DFT results

optB86b-vdW gives K2PdSe2 (Immm, orthorhombic) a magnetization M of 0.00 μB/atom.